Relaxed structures from a DFT study of a Si vacancy near the interface of SiO2 on Si0.75Ge0.25(110) strained to Si

They can include metastable forms and reference structures, such as a clean host or a free molecule. Learned potentials proposed many of the starting structures, and made any amorphous part.

A periodic cell (Ge24H6O73Si127, charge -1, net moment 1 μB), relaxed in r2SCAN:
230
Lattice="10.8886 0 0 0 11.5491 0 -0.1192 0.8476 31.2664" pbc="T T T"
Si 1.507 4.097 0.542
Si 1.504 0.326 0.631
Si 7.948 2.158 0.627
Si 7.979 6.081 0.625
Si 1.474 7.903 0.65
Si 2.866 6.036 0.679
Si 2.74 9.884 0.711
Si 6.636 0.217 0.842
Si 2.907 2.21 0.777
Si 6.7 4.133 0.834
Si 6.719 8.033 0.847
Si 8.079 9.935 0.809
Si 0.02 0.296 2.518
Si 9.508 2.193 2.456
Si 0.031 4.113 2.46
Si 9.508 6.019 2.463
Ge 0.028 7.948 2.57
Si 9.548 9.92 2.627
Si 4.045 6.038 2.707
Si 4.007 9.899 2.7
Si 5.367 0.242 2.783
Si 4.062 2.176 2.79
Ge 5.425 4.115 2.812
Ge 5.413 7.986 2.803
Si 8.183 2.179 4.472
Si 1.304 4.145 4.494
Si 8.225 6.03 4.503
Si 1.26 0.257 4.554
Si 6.803 0.276 4.625
Si 2.688 6.033 4.598
Si 1.318 7.931 4.611
Ge 2.667 9.888 4.645
Ge 8.207 9.892 4.62
Ge 2.637 2.186 4.656
Si 6.878 4.115 4.663
Si 6.846 7.933 4.681
Si -0.006 0.226 6.528
Ge 9.494 2.147 6.486
Ge 0.012 4.127 6.509
Si 4.105 6.023 6.496
Si 9.525 6.067 6.479
Si 5.483 0.236 6.575
Ge 4.1 2.187 6.606
Si 5.495 4.124 6.561
Si 0.003 7.96 6.56
Si 5.459 7.952 6.583
Si 4.103 9.879 6.577
Si 9.54 9.87 6.601
Ge 8.154 6.038 8.44
Ge 1.371 0.244 8.499
Si 6.82 0.235 8.508
Si 8.156 2.16 8.475
Si 1.371 4.079 8.499
Si 6.809 4.073 8.494
Ge 2.751 6.027 8.465
Si 1.366 7.969 8.491
Si 6.779 7.984 8.539
Si 2.767 9.849 8.522
Si 8.181 9.872 8.529
Si 2.746 2.189 8.562
Si 9.509 2.16 10.409
Si 0.013 4.057 10.424
Ge 9.568 6.037 10.425
Si 4.131 6.051 10.402
Si 4.069 2.159 10.5
Ge 5.466 4.093 10.463
Si 0.051 7.987 10.453
Si 5.475 7.964 10.501
Si 4.064 9.83 10.495
Si 9.548 9.865 10.459
Si -0.009 11.793 10.469
Ge 5.47 11.756 10.49
Si 8.138 2.155 12.333
Ge 2.728 6.028 12.297
Si 2.709 2.159 12.413
Si 1.345 4.075 12.363
Si 6.807 4.085 12.436
Ge 8.179 6.044 12.431
Si 1.35 7.962 12.427
Si 2.728 9.863 12.441
Si 1.371 11.775 12.393
Si 6.783 7.98 12.476
Ge 8.301 9.812 12.512
Si 6.851 11.762 12.463
Ge 9.511 2.146 14.259
Si 4.079 2.169 14.329
Si -0.009 4.072 14.293
Si 5.418 4.091 14.334
Si 9.607 6.041 14.347
Ge 4.064 6.077 14.318
Si 5.423 8.027 14.411
Si 4.016 9.915 14.437
Ge 0.045 11.734 14.393
Si 5.438 11.801 14.352
Si 0.32 7.753 14.545
Si 9.709 9.689 14.533
Ge 2.339 6.374 16.03
Si 6.759 4.135 16.24
Si 1.402 4.168 16.152
Ge 8.142 6.077 16.24
Si 2.773 2.244 16.274
Ge 8.181 2.196 16.275
Si 8.155 9.868 16.311
Si 6.796 11.788 16.266
Si 6.708 8.019 16.395
Si 2.666 9.986 16.41
Si 1.332 11.921 16.397
Si 3.815 6.172 18.042
Si 0.138 4.253 18.089
Si 5.347 4.256 18.119
Si 9.581 6.104 18.122
Si 4.133 2.252 18.198
Si 9.6 2.397 18.209
Si -0.004 8.055 18.206
Si 9.452 9.906 18.249
Si 5.452 11.836 18.208
Si 5.238 8.006 18.333
Si 10.784 11.851 18.314
Si 3.956 10.034 18.387
O 8.475 2.894 19.327
H 3.225 2.223 19.386
O 8.612 5.645 19.404
O 1.027 4.349 19.502
O 6.288 4.39 19.486
O 3.03 6.056 19.484
O 6.424 11.771 19.543
O 8.504 10.103 19.601
O 0.818 11.65 19.675
O 6.012 7.677 19.779
O 3.085 10.308 19.776
Si 7.859 4.295 19.882
Si 1.87 5.406 20.403
Si 0.197 7.968 20.513
Si 7.397 10.873 20.466
Si 1.723 10.67 20.596
O 0.961 6.59 21.01
O 1.007 9.298 21.051
H 9.823 7.994 21.283
Si 6.066 8.205 21.299
O 6.584 9.738 21.293
O 8.082 4.214 21.467
O 8.06 11.895 21.534
O 2.531 4.601 21.64
O 4.598 8.229 22.003
O 1.949 11.473 21.983
O 6.967 7.243 22.271
O 3.061 2.159 22.564
O 4.949 4.006 22.573
Si 3.345 3.747 22.709
Si 8.656 4.618 22.9
Si 7.674 0.837 23.021
O 6.594 2.027 23.021
O 9.156 6.163 23.006
Si 2.076 1.022 23.152
O 9.897 3.69 23.338
Si 8.089 7.303 23.454
O 0.685 1.708 23.627
Si 6.066 3.431 23.606
Si 4.438 8.36 23.605
O 8.409 8.899 23.633
O 9.013 1.251 23.806
O 6.975 11.176 23.802
O 7.352 4.383 23.856
O 3.228 9.341 23.986
Si 10.177 2.31 24.14
H 0.409 9.663 24.148
O 2.92 4.102 24.247
O 4.096 6.891 24.217
O 5.819 8.918 24.258
Si 7.219 9.72 24.41
O 2.676 11.828 24.47
O 5.31 3.278 25.043
O 7.807 6.894 25.025
O 0.82 9.952 24.966
Si 2.4 10.309 24.984
Si 3.868 3.827 25.541
O 10.117 2.604 25.742
Si 3.582 6.716 25.745
O 1.98 6.952 25.831
O 7.602 9.929 25.969
O 10.261 7.184 26.13
O 9.032 4.92 26.322
O 3.992 5.254 26.308
Si 8.783 6.517 26.265
O 3.219 2.715 26.502
O 2.879 10.096 26.523
H 6.683 12.261 26.502
O 4.325 7.867 26.592
Si 9.454 3.483 26.928
Si 0.786 7.083 26.906
Si 6.782 10.89 27.001
O 5.325 10.266 27.204
Si 4.059 9.3 27.293
O 8.135 2.818 27.61
O 8.1 7.072 27.62
O 1.362 1.343 27.805
Si 2.637 2.321 27.941
O 0.859 5.823 27.905
O 1.035 8.352 27.865
O 10.475 3.63 28.182
O 7.491 10.879 28.455
O 9.867 12.048 28.566
O 2.168 3.674 28.707
O 9.703 9.441 28.715
O 3.739 1.528 28.831
Si 0.784 4.508 28.812
O 7.392 4.969 28.923
O 3.848 8.913 28.858
Si 7.465 3.37 28.98
Si 7.418 6.57 28.985
Si 0.382 9.205 29.05
Si 0.541 12.149 28.976
O 5.941 2.858 29.072
O 5.907 7.155 29.082
O 1.125 10.645 29.138
Si 8.946 10.819 29.102
Si 4.805 2.086 29.909
Si 4.758 8.003 29.851
O 8.321 2.919 30.296
O 8.315 7.003 30.281
O 0.664 1.351 30.409
O 0.542 4.876 30.373
O 0.51 8.522 30.509
O 3.776 6.986 30.646
O 8.877 10.903 30.71
O 5.518 0.921 30.776
H 3.565 10.754 30.838
O 4.004 3.07 30.914
O 5.513 9.003 30.872
H 5.602 5.03 30.988

A periodic cell (Ge24H6O73Si127), relaxed in r2SCAN:
230
Lattice="10.8886 0 0 0 11.5491 0 -0.1192 0.8476 31.2664" pbc="T T T"
Si 1.497 0.319 0.615
Si 1.505 4.08 0.554
Si 1.466 7.896 0.645
Si 7.932 2.159 0.65
Si 2.858 6.025 0.682
Si 7.964 6.08 0.661
Si 2.728 9.878 0.7
Si 2.9 2.196 0.79
Si 6.683 4.133 0.85
Si 6.713 8.042 0.842
Si 8.081 9.94 0.806
Si 6.631 0.214 0.857
Si 0.005 0.302 2.5
Si 9.497 2.201 2.461
Si 0.017 4.12 2.456
Si 9.499 6.027 2.478
Ge 0.02 7.953 2.568
Si 9.541 9.925 2.624
Si 4.026 6.051 2.714
Si 3.987 9.906 2.69
Si 5.351 0.244 2.787
Si 4.053 2.179 2.797
Ge 5.4 4.126 2.817
Ge 5.395 7.999 2.789
Si 1.24 0.275 4.536
Si 8.161 2.197 4.465
Si 1.29 4.162 4.48
Si 8.204 6.048 4.501
Si 6.791 0.29 4.618
Ge 2.616 2.201 4.648
Si 2.668 6.052 4.604
Si 1.3 7.949 4.609
Ge 2.643 9.906 4.629
Ge 8.19 9.906 4.607
Si 6.858 4.133 4.661
Si 6.827 7.951 4.662
Si 10.855 0.254 6.504
Ge 9.471 2.178 6.473
Ge -0.013 4.155 6.478
Si 4.082 6.051 6.501
Si 9.506 6.095 6.468
Si 5.46 0.262 6.556
Ge 4.078 2.211 6.592
Si 5.469 4.152 6.555
Si -0.018 7.989 6.553
Si 5.433 7.981 6.552
Si 4.081 9.908 6.551
Si 9.52 9.897 6.585
Ge 8.128 6.076 8.419
Ge 1.339 0.277 8.472
Si 6.797 0.273 8.481
Si 2.713 2.224 8.539
Si 8.122 2.198 8.452
Si 1.347 4.114 8.455
Si 6.781 4.115 8.486
Ge 2.72 6.061 8.47
Si 1.35 8.012 8.479
Si 6.754 8.019 8.494
Si 2.747 9.894 8.493
Si 8.153 9.906 8.503
Si 9.48 2.204 10.372
Si -0.026 4.094 10.352
Si 4.094 6.101 10.417
Ge 9.553 6.087 10.391
Si 0.035 8.036 10.437
Si 5.434 8.007 10.435
Si 9.5 9.889 10.44
Si 10.834 11.828 10.436
Si 4.038 2.214 10.472
Ge 5.434 4.148 10.455
Si 4.053 9.894 10.456
Ge 5.45 11.829 10.459
Si 8.157 2.257 12.319
Si 1.304 4.12 12.267
Ge 2.666 6.057 12.316
Si 1.338 11.84 12.341
Si 2.691 2.215 12.39
Si 6.801 4.155 12.408
Ge 8.173 6.103 12.397
Si 1.342 8.044 12.409
Si 6.671 7.96 12.424
Si 2.717 9.946 12.393
Si 6.858 11.855 12.407
Ge 8.177 9.851 12.456
Ge 9.555 2.334 14.244
Si 4.13 2.162 14.269
Si 5.441 4.086 14.322
Si 0.109 4.252 14.272
Si 9.597 6.155 14.327
Si 5.219 7.916 14.332
Si 4.052 9.969 14.349
Si 5.497 11.829 14.301
Ge -0.014 11.869 14.317
Ge 3.804 5.844 14.467
Si 0.167 7.995 14.456
Si 9.564 9.851 14.451
Si 1.906 4.523 15.847
Si 1.371 0.609 16.234
Si 2.892 2.407 16.223
Ge 8.067 6.164 16.19
Si 6.825 11.909 16.248
Ge 8.271 2.306 16.296
Si 6.771 4.179 16.256
Si 6.507 8.046 16.265
Si 8.02 9.91 16.26
Si 2.703 10.298 16.276
Ge 1.715 8.146 16.471
Si 4.388 7.985 17.516
Si 0.525 4.503 17.782
Si 9.663 6.104 17.934
Si 10.001 2.519 18.003
Si 9.48 10.045 18.085
Si 4.212 2.325 18.224
Si -0.042 8.109 18.177
Si 0.041 11.919 18.153
Si 5.51 11.863 18.2
Si 5.664 4.199 18.344
Si 3.911 10.174 18.282
Si 4.769 6.298 19.078
O 1.311 4.597 19.245
O 8.862 5.643 19.316
H 3.256 2.284 19.373
O 9.271 2.982 19.401
O 6.821 3.904 19.489
O 8.689 10.136 19.531
O 6.493 11.648 19.502
O 0.841 11.639 19.568
O 3.113 10.38 19.721
Si 8.35 4.215 19.893
O 3.41 6.045 19.918
O 5.874 7.018 20.067
Si 2.027 5.421 20.445
Si 7.457 10.708 20.396
Si 0.299 7.978 20.489
Si 1.748 10.718 20.547
O 1.077 6.62 20.958
O 1.075 9.317 20.979
O 6.69 9.406 20.992
H 9.867 7.958 21.143
Si 6.04 7.97 21.362
O 8.502 4.248 21.468
O 8.019 11.695 21.544
O 2.365 4.446 21.684
O 1.923 11.514 21.931
O 4.598 8.26 22.05
O 4.904 3.998 22.503
O 6.908 7.146 22.466
O 3.093 2.096 22.646
Si 3.312 3.692 22.736
O 6.595 2.026 22.871
Si 7.651 0.809 22.968
Si 8.78 4.657 22.977
O 9.204 6.225 23.119
Si 2.053 0.98 23.178
Si 6.069 3.421 23.498
O 9.979 3.76 23.555
Si 8.067 7.286 23.593
O 8.992 1.305 23.697
O 0.677 1.687 23.654
O 7.353 4.385 23.722
Si 4.403 8.358 23.652
O 8.338 8.892 23.717
O 6.941 11.203 23.825
O 3.121 9.251 24.007
Si 10.174 2.283 24.189
O 4.121 6.867 24.241
O 2.939 4.091 24.272
O 5.745 8.982 24.322
Si 7.162 9.754 24.467
O 2.638 11.753 24.478
O 0.732 10.072 24.915
O 5.35 3.257 24.954
H 0.303 9.215 24.954
Si 2.336 10.252 25.011
O 7.796 6.848 25.142
Si 3.928 3.792 25.533
O 10.063 2.464 25.803
Si 3.63 6.677 25.777
O 2.023 6.909 25.891
O 7.555 9.981 26.017
O 10.302 7.139 26.12
O 4.062 5.211 26.314
Si 8.829 6.458 26.331
O 9.079 4.86 26.357
O 3.307 2.668 26.499
O 2.862 10.013 26.531
H 6.583 0.742 26.554
O 4.373 7.834 26.613
Si 0.808 7.018 26.947
Si 9.452 3.405 26.969
Si 6.729 10.927 27.059
Si 4.055 9.256 27.32
O 5.292 10.262 27.283
O 8.113 2.79 27.647
O 8.198 7.036 27.695
O 1.398 1.306 27.77
Si 2.674 2.28 27.924
O 0.837 5.76 27.93
O 1.002 8.309 27.885
O 10.488 3.544 28.21
O 7.479 10.932 28.49
O 9.883 12.051 28.552
O 2.191 3.636 28.678
O 9.681 9.453 28.712
O 3.751 1.488 28.841
Si 0.792 4.435 28.828
O 3.819 8.845 28.874
Si 0.562 12.135 28.949
Si 7.452 3.356 29.013
O 7.394 4.955 28.95
Si 7.446 6.552 29.03
O 5.925 2.858 29.096
O 5.938 7.151 29.095
Si 0.356 9.193 29.055
O 1.122 10.621 29.12
Si 8.946 10.844 29.108
Si 4.797 2.07 29.927
Si 4.767 7.973 29.865
O 8.311 2.906 30.324
O 8.332 6.982 30.328
O 0.696 1.348 30.375
O 0.553 4.815 30.382
O 0.477 8.52 30.518
O 3.805 6.95 30.676
O 8.894 10.927 30.718
O 5.514 0.91 30.794
H 3.556 10.748 30.828
O 3.986 3.056 30.919
O 5.51 9.003 30.865
H 5.595 5.026 30.995

A periodic cell (Ge24H6O73Si127), relaxed in r2SCAN:
230
Lattice="10.8886 0 0 0 11.5491 0 -0.1192 0.8476 31.2664" pbc="T T T"
Si 1.509 4.077 0.55
Si 1.501 0.308 0.631
Si 7.941 2.14 0.623
Si 7.969 6.064 0.631
Si 2.861 6.019 0.686
Si 1.468 7.885 0.654
Si 2.732 9.865 0.714
Si 6.63 0.198 0.832
Si 2.907 2.188 0.779
Si 6.692 4.115 0.832
Si 8.075 9.918 0.806
Si 6.712 8.017 0.851
Si 0.008 0.271 2.516
Si 9.497 2.169 2.456
Si 0.02 4.09 2.458
Si 9.497 5.996 2.469
Ge 0.017 7.923 2.574
Si 9.537 9.896 2.63
Si 4.036 6.017 2.718
Si 3.996 9.876 2.703
Si 5.36 0.216 2.777
Si 4.059 2.151 2.791
Ge 5.415 4.094 2.81
Ge 5.403 7.965 2.808
Si 8.167 2.152 4.47
Si 1.292 4.118 4.489
Si 8.209 6.004 4.506
Si 1.244 0.229 4.553
Si 6.791 0.247 4.622
Ge 2.622 2.157 4.649
Si 2.674 6.007 4.611
Si 1.304 7.904 4.618
Ge 2.651 9.861 4.646
Ge 8.192 9.862 4.622
Si 6.863 4.089 4.664
Si 6.829 7.905 4.691
Si 10.862 0.192 6.527
Ge 9.477 2.117 6.483
Ge -0.008 4.098 6.495
Si 4.083 5.993 6.52
Si 9.511 6.04 6.478
Si 5.462 0.202 6.567
Ge 4.077 2.152 6.603
Si 5.472 4.092 6.559
Si -0.009 7.93 6.571
Si 5.438 7.921 6.594
Si 4.083 9.847 6.579
Si 9.522 9.836 6.605
Ge 8.133 6.007 8.434
Si 8.128 2.122 8.464
Si 1.347 4.042 8.481
Si 6.789 4.043 8.486
Ge 2.726 5.989 8.499
Si 1.35 7.937 8.512
Si 2.753 9.815 8.53
Si 8.157 9.83 8.53
Ge 1.341 11.746 8.504
Si 6.8 11.745 8.497
Si 2.713 2.148 8.555
Si 6.754 7.945 8.554
Si 9.485 2.109 10.39
Si -0.029 4.009 10.382
Ge 9.547 6.003 10.416
Si 4.048 2.125 10.481
Ge 5.445 4.057 10.452
Si 4.102 6.012 10.453
Si 0.035 7.948 10.479
Si 5.445 7.915 10.525
Si 4.056 9.798 10.503
Si 9.493 9.796 10.478
Ge 5.454 11.733 10.479
Si 10.838 11.732 10.475
Si 8.161 2.13 12.336
Si 1.315 4.027 12.293
Si 2.697 2.12 12.394
Si 6.809 4.038 12.402
Ge 2.674 5.971 12.356
Ge 8.167 5.998 12.428
Si 1.358 11.741 12.377
Si 6.846 11.736 12.44
Si 1.341 7.944 12.464
Ge 8.18 9.737 12.51
Si 2.724 9.836 12.45
Si 6.659 7.849 12.558
Si 4.11 2.053 14.284
Ge 9.575 2.198 14.252
Si 5.418 3.986 14.285
Si 0.096 4.127 14.283
Si 9.612 6.039 14.337
Si 5.465 11.714 14.327
Si 4.035 9.839 14.435
Ge 0.044 11.742 14.377
Ge 3.77 5.718 14.531
Si 5.223 7.81 14.541
Si 0.188 7.861 14.535
Si 9.612 9.754 14.48
Si 1.817 4.33 15.926
Si 2.844 2.216 16.233
Ge 8.219 2.222 16.24
Si 6.745 4.12 16.19
Ge 8.109 6.069 16.195
Si 8.1 9.889 16.279
Si 6.806 11.833 16.25
Si 6.681 8.007 16.407
Si 2.764 9.992 16.437
Si 1.381 11.909 16.356
Ge 1.677 7.834 16.647
Si 0.391 4.404 17.869
Si 9.619 6.084 18
Si 3.757 6.321 18.045
Si 9.772 2.501 18.061
Si 5.365 4.315 18.081
Si 4.167 2.301 18.198
Si 9.448 10.053 18.171
Si 5.535 11.928 18.228
Si 10.764 8.09 18.258
Si -0.017 11.924 18.269
Si 5.273 8.084 18.36
Si 4.062 10.145 18.415
O 8.738 3.037 19.239
H 3.236 2.255 19.366
O 6.426 4.433 19.364
O 1.133 4.456 19.362
O 8.764 5.71 19.369
O 3.089 6.179 19.544
O 6.553 11.854 19.526
O 8.581 10.132 19.579
O 0.844 11.645 19.648
Si 7.987 4.359 19.817
O 6.003 7.67 19.8
O 3.159 10.404 19.782
Si 1.92 5.44 20.389
Si 7.47 10.904 20.458
Si 0.263 7.987 20.556
Si 1.781 10.712 20.592
O 0.967 6.583 21.017
O 1.129 9.29 20.994
O 6.621 9.762 21.233
H 9.856 8.062 21.253
Si 6.067 8.241 21.311
O 8.135 4.258 21.405
O 8.135 11.895 21.547
O 2.532 4.576 21.597
O 4.601 8.309 22.01
O 1.948 11.5 21.98
O 6.952 7.273 22.284
O 4.951 4.008 22.523
O 3.074 2.156 22.556
Si 3.352 3.742 22.687
Si 8.667 4.647 22.865
Si 7.7 0.853 23.02
O 6.62 2.046 22.969
O 9.152 6.198 22.982
Si 2.073 1.038 23.162
O 9.895 3.715 23.326
Si 8.079 7.32 23.468
O 0.691 1.751 23.611
Si 6.071 3.44 23.561
Si 4.426 8.401 23.618
O 8.397 8.914 23.645
O 9.014 1.283 23.829
O 7.344 4.414 23.791
O 6.975 11.197 23.782
O 3.195 9.351 24.008
Si 10.185 2.341 24.141
O 2.928 4.117 24.218
O 4.09 6.918 24.199
O 5.807 8.956 24.272
Si 7.214 9.75 24.418
O 2.675 11.856 24.483
H 0.36 9.294 24.911
O 0.783 10.154 24.873
O 5.315 3.285 24.996
O 7.816 6.896 25.033
Si 2.384 10.343 25
Si 3.875 3.831 25.514
O 10.139 2.635 25.74
Si 3.586 6.724 25.73
O 1.978 6.959 25.831
O 7.604 9.968 25.971
O 10.274 7.207 26.128
O 9.054 4.934 26.332
O 3.999 5.258 26.278
Si 8.793 6.528 26.276
H 6.65 0.729 26.526
O 3.226 2.72 26.477
O 2.88 10.09 26.529
O 4.329 7.867 26.584
Si 9.463 3.49 26.934
Si 0.795 7.066 26.924
Si 6.774 10.907 27.018
O 5.328 10.258 27.221
Si 4.061 9.293 27.3
O 8.138 2.824 27.602
O 8.112 7.081 27.63
O 1.372 1.337 27.793
Si 2.648 2.316 27.919
O 0.854 5.809 27.912
O 1.036 8.349 27.865
O 10.477 3.618 28.193
O 7.496 10.891 28.464
O 9.876 12.047 28.569
O 2.18 3.667 28.689
O 9.707 9.443 28.709
O 3.754 1.523 28.803
Si 0.792 4.489 28.819
O 7.404 4.967 28.919
O 3.842 8.891 28.86
Si 7.469 3.367 28.978
Si 7.422 6.567 28.991
Si 0.553 12.146 28.969
O 5.944 2.86 29.072
O 5.908 7.144 29.085
Si 0.384 9.203 29.055
O 1.132 10.639 29.136
Si 8.953 10.821 29.106
Si 4.807 2.076 29.898
Si 4.755 7.986 29.856
O 8.322 2.909 30.294
O 8.314 6.997 30.289
O 0.68 1.348 30.402
O 0.553 4.857 30.376
O 0.508 8.512 30.509
O 3.775 6.968 30.654
O 8.885 10.891 30.716
O 5.517 0.907 30.762
H 3.563 10.733 30.845
O 3.993 3.047 30.907
O 5.505 8.988 30.878
H 5.593 5.011 30.986

A periodic cell (Ge24H6O73Si127, charge +1, net moment 1 μB), relaxed in r2SCAN:
230
Lattice="10.8886 0 0 0 11.5491 0 -0.1192 0.8476 31.2664" pbc="T T T"
Si 1.508 4.09 0.546
Si 1.491 0.317 0.618
Si 7.928 2.151 0.63
Si 7.96 6.071 0.631
Si 1.459 7.894 0.647
Si 2.858 6.032 0.681
Si 2.722 9.874 0.704
Si 6.625 0.206 0.844
Si 2.897 2.195 0.774
Si 6.678 4.125 0.833
Si 6.707 8.029 0.844
Si 8.071 9.929 0.802
Si -0.002 0.286 2.506
Si 9.489 2.186 2.454
Si 0.013 4.104 2.452
Si 9.488 6.01 2.465
Ge 0.009 7.936 2.567
Si 9.532 9.909 2.624
Si 4.026 6.036 2.716
Si 3.983 9.891 2.694
Si 5.345 0.23 2.78
Si 4.043 2.166 2.789
Ge 5.4 4.108 2.808
Ge 5.393 7.981 2.8
Si 1.231 0.249 4.543
Si 8.154 2.171 4.463
Si 1.28 4.139 4.482
Si 8.194 6.021 4.496
Si 6.778 0.267 4.617
Ge 2.607 2.175 4.643
Si 2.662 6.025 4.606
Si 1.291 7.923 4.605
Ge 2.638 9.878 4.636
Ge 8.179 9.88 4.609
Si 6.847 4.108 4.66
Si 6.816 7.926 4.682
Si 10.845 0.213 6.514
Ge 9.461 2.142 6.475
Ge -0.022 4.118 6.487
Si 4.069 6.017 6.514
Si 9.494 6.062 6.466
Si 5.447 0.226 6.558
Ge 4.06 2.176 6.594
Si 5.455 4.113 6.554
Si 5.423 7.942 6.583
Si 10.862 7.951 6.55
Si 4.069 9.873 6.567
Si 9.505 9.86 6.591
Ge 8.116 6.029 8.419
Si 6.782 0.229 8.486
Si 2.694 2.174 8.542
Si 8.114 2.15 8.459
Si 1.328 4.071 8.473
Si 6.768 4.07 8.483
Ge 2.709 6.013 8.491
Si 1.332 7.967 8.483
Si 6.737 7.972 8.542
Si 2.736 9.843 8.513
Si 8.136 9.858 8.51
Ge 1.32 11.776 8.489
Si 9.464 2.148 10.388
Si -0.039 4.039 10.381
Si 4.081 6.046 10.447
Ge 9.528 6.031 10.397
Si 0.008 7.98 10.433
Si 4.02 2.161 10.47
Ge 5.421 4.082 10.454
Si 5.425 7.945 10.508
Si 4.04 9.833 10.484
Si 9.467 9.837 10.458
Ge 5.43 11.773 10.461
Si 10.82 11.765 10.461
Si 8.15 2.175 12.343
Si 1.303 4.061 12.295
Si 2.685 2.15 12.393
Si 6.77 4.077 12.416
Ge 2.662 6 12.362
Ge 8.132 6.021 12.394
Si 1.317 7.983 12.396
Si 2.71 9.866 12.429
Si 1.345 11.774 12.355
Si 6.806 11.803 12.429
Si 6.636 7.882 12.537
Ge 8.119 9.792 12.462
Si 4.09 2.098 14.291
Ge 9.58 2.252 14.257
Si 5.408 4.015 14.328
Si 0.113 4.185 14.301
Si 9.552 6.051 14.305
Si 5.455 11.747 14.334
Si 0.029 7.94 14.363
Si 4.033 9.864 14.403
Si 9.521 9.855 14.429
Ge 0.039 11.782 14.354
Ge 3.758 5.789 14.549
Si 5.229 7.841 14.53
Si 1.853 4.445 15.954
Si 2.844 2.271 16.248
Si 6.762 4.091 16.228
Ge 8.094 6.059 16.192
Ge 8.245 2.208 16.255
Si 8.077 9.885 16.276
Si 6.793 11.837 16.258
Si 1.393 11.939 16.319
Si 6.668 7.997 16.405
Ge 1.343 8.063 16.389
Si 2.758 9.996 16.388
Si 0.417 4.41 17.874
Si 9.855 2.463 18.037
Si 9.599 6.044 17.998
Si 4.164 2.214 18.215
Si 5.521 4.123 18.217
Si 4.042 6.005 18.208
Si 10.71 8.07 18.233
Si 9.428 10.065 18.169
Si 5.498 11.826 18.219
Si 0.026 11.892 18.237
Si 5.285 7.983 18.372
Si 4.023 10.025 18.403
O 8.929 2.941 19.309
H 3.231 2.198 19.382
O 1.137 4.449 19.371
O 8.765 5.624 19.36
O 6.563 4.144 19.5
O 6.496 11.784 19.526
O 3.206 6.019 19.617
O 8.587 10.161 19.581
O 0.883 11.635 19.615
O 6.066 7.682 19.809
O 3.146 10.323 19.774
Si 8.133 4.228 19.893
Si 1.952 5.386 20.421
Si 0.286 7.973 20.53
Si 7.461 10.9 20.477
Si 1.785 10.699 20.591
O 1.041 6.598 20.972
O 1.081 9.303 20.994
H 9.852 7.984 21.175
Si 6.102 8.224 21.335
O 6.661 9.744 21.272
O 8.349 4.179 21.463
O 8.111 11.93 21.53
O 2.471 4.518 21.662
O 4.623 8.276 22.005
O 1.966 11.503 21.963
O 6.984 7.252 22.301
O 4.945 4.024 22.547
O 3.11 2.129 22.598
Si 3.354 3.72 22.736
Si 8.751 4.65 22.939
Si 7.706 0.879 23.019
O 6.614 2.06 22.98
O 9.197 6.215 23.012
Si 2.091 1.015 23.177
O 9.98 3.768 23.475
Si 8.1 7.314 23.497
O 0.713 1.729 23.635
Si 6.085 3.462 23.573
Si 4.44 8.38 23.617
O 8.409 8.909 23.669
O 9.031 1.327 23.794
O 7.369 4.428 23.776
O 7.014 11.208 23.786
O 3.192 9.314 23.99
Si 10.222 2.333 24.191
O 4.122 6.899 24.211
O 2.937 4.097 24.263
O 5.815 8.969 24.253
Si 7.223 9.758 24.424
O 2.683 11.809 24.484
O 0.777 10.116 24.846
H 0.344 9.262 24.909
O 5.347 3.314 25.018
Si 2.377 10.297 24.991
O 7.825 6.877 25.053
Si 3.901 3.831 25.552
Si 3.613 6.725 25.746
O 10.149 2.564 25.798
O 2.008 6.978 25.844
O 7.585 9.969 25.983
O 10.292 7.177 26.121
O 9.069 4.902 26.335
O 4.012 5.261 26.31
Si 8.812 6.498 26.286
H 6.65 0.744 26.518
O 3.269 2.709 26.511
O 2.86 10.044 26.522
O 4.373 7.871 26.582
Si 0.81 7.051 26.925
Si 9.468 3.461 26.96
Si 6.758 10.924 27.019
O 5.303 10.293 27.222
Si 4.065 9.29 27.297
O 8.132 2.812 27.62
O 8.14 7.056 27.642
O 1.378 1.325 27.787
Si 2.655 2.299 27.936
O 0.882 5.776 27.888
O 1.014 8.324 27.884
O 10.473 3.607 28.224
O 7.479 10.907 28.467
O 9.87 12.049 28.557
O 2.181 3.644 28.713
O 9.685 9.446 28.711
O 3.744 1.498 28.834
Si 0.799 4.478 28.823
O 7.387 4.961 28.933
O 3.841 8.884 28.855
Si 7.458 3.362 28.988
Si 7.427 6.561 28.996
Si 0.546 12.141 28.958
O 5.936 2.848 29.081
O 5.919 7.152 29.087
Si 0.361 9.198 29.056
O 1.117 10.631 29.133
Si 8.939 10.832 29.1
Si 4.802 2.067 29.912
Si 4.758 7.989 29.852
O 8.312 2.911 30.308
O 8.317 6.99 30.297
O 0.67 1.346 30.392
O 0.557 4.877 30.374
O 0.48 8.518 30.518
O 3.782 6.974 30.659
O 8.876 10.911 30.712
O 5.513 0.902 30.78
H 3.557 10.74 30.839
O 3.998 3.048 30.92
O 5.501 8.999 30.874
H 5.578 5.02 30.989
